Au2Cu2Ti [C2/m, monoclinic]
functional: r²SCAN
unscreened Drude plasma frequency ħω_p: 3.28 eV
smallest principal value of unscreened ħω_p: 2.74 eV
energy of the lowest-lying plasmon: 11.22 eV
opaque-surface solar absorptance α_sol: 44 %
luminous transmittance T_lum for a 10 nm thin film: 21 %
energy width ΔE of the hyperbolic window: 0.00 eV

La3Cu2Ga7 [R-3m]
functional: r²SCAN
energy width ΔE of the hyperbolic window: 0.00 eV
average interband dielectric loss factor ε″ over the 800–2500 nm band: 42

YZn2Al3 [C2/m]
functional: r²SCAN
interband imaginary permittivity ε″ at 3 eV: 20
interband imaginary permittivity ε″ at 5 eV: 5.1

BiSnTi [Fddd, orthorhombic]
functional: r²SCAN
electric field gradient Vzz at Bi: -53.2 ×10²¹ V/m²
(Vxx − Vyy)/Vzz at the Bi site: 0.58
Bi quadrupolar coupling constant CQ (absolute value): 543 MHz
position of the highest-frequency peak in the bismuth NQR spectrum: 88.0 MHz

Hf2GeAs [P4/mmm, tetragonal]
functional: r²SCAN
As quadrupolar coupling constant CQ (absolute value): 3.64 MHz
position of the highest-frequency peak in the arsenic NQR spectrum: 1.82 MHz

Ca8Cu2Ga [Cm]
functional: r²SCAN
(ρλ)_max (worst transport axis): 39.8 ×10⁻¹⁶ Ω m²

Au5AgBa8 [I-4, tetragonal]
functional: r²SCAN
bulk elastic modulus: 23 GPa

Sr2CoF6 [P21/c]
functional: r²SCAN+U
energy separation to the next valence band of the same spin: 0.00 eV
splitting between the highest spin-up and highest spin-down valence states: 0.59 eV